Calculated properties

We ran r²SCAN+rVV10 on hafnium-doped, cation-deficient AlN, hexagonal BN-like polymorph with planarity enforced, 6.25% dopant and 2.08% compensating vacancies on cation sites (film constrained in plane to the (0001) net of the wurtzite phase, equibiaxial strain 0%, alloy modeled by one Al44Hf3N48 SQS) and found that its mean Bader charge of Al is 2.52 e, its mean Bader charge of Hf is 2.33 e and its mean Bader charge of N is -2.46 e.
We ran r²SCAN+rVV10 on B1-phase Al0.75Sc0.25N with Ca occupying 8.33% and Ti occupying 8.33% of cation sites (unstressed, disorder represented by a single Al28Sc12Ti4Ca4N48 quasirandom cell) and found that its mean Bader charge of Al is 2.52 e, its mean Bader charge of Sc is 1.89 e, its mean Bader charge of Ca is 1.38 e, its mean Bader charge of Ti is 2.08 e and its mean Bader charge of N is -2.23 e.
When antipolar orthorhombic (Pbca) Hf0.5Zr0.5O2 with Al on 6.25% of the cation sites, Ti on 3.12% of the cation sites and compensating vacancies on 1.56% of the O sites (stress-free, one quasi-random Zr15Hf14Al2TiO63 cell) is calculated with r²SCAN+rVV10, the mean Bader charge of Al is 2.60 e, the mean Bader charge of Hf is 2.73 e, the mean Bader charge of Zr is 2.69 e, the mean Bader charge of Ti is 2.31 e and the mean Bader charge of O is -1.36 e.